With MACE-MPA-0 (machine-learned potential), we obtain for the (100) surface of Ti2Ni2CuAl5 (P4/mbm) (8.7 Å film) a surface formation energy of 1.82 J m⁻².
Calculations on In<sub>V</sub> in monoclinic LaVO<sub>4</sub> (In doping level: 12.5%) with r²SCAN+D3(BJ)-ATM yield a total spin magnetic moment of the cell of 2 Bohr magnetons and a maximum local spin moment of 0.791 Bohr magnetons.
Calculations on Cu<sub>Pd</sub> in P1 Pd2 (Fm-3m) (on 1 of 16 sublattice sites) with r²SCAN yield an a-axis lattice constant of 5.677 Å, a mean dopant-site bond length (CN = 4) of 2.397 Å and a ΔV<sub>atom</sub>/V<sub>atom</sub> of -0.750 %.
Calculations on MgBe7C4 (P-43m) with GGA-PBEsol yield an E<sub>f</sub> of -0.03 eV/atom.
With r²SCAN+D4, we obtain for a (001)-oriented Bi3 Se2 Te2 surface (C2/m) (14.8 Å thick) a density of states within about 0.2 eV of the Fermi energy of 0.365 states/eV per atom.
With PET-OMat-S (machine-learned potential), we obtain for Al1 Ga1 Se4 Sr1 (P4/nbm) (remark: without LO-TO splitting) a highest Γ-point phonon frequency of 384 cm⁻¹.
Calculations on Mg2 Pd8 Zn1 (P4/mmm) with optPBE-vdW yield an E<sub>f</sub> of -0.39 eV/atom.
With r²SCAN, we obtain for Hf3 Ni6 Pt6 Ti1 (Fmm2) a crystallographic density D<sub>x</sub> of 15.46 g/cm3, a mean nearest-neighbor separation of 2.652 Å, an a-axis lattice constant of 7.640 Å, a b of 7.750 Å, a c lattice constant of 15.28 Å and a mean Ti–neighbor distance (12 nearest neighbors) of 2.685 Å.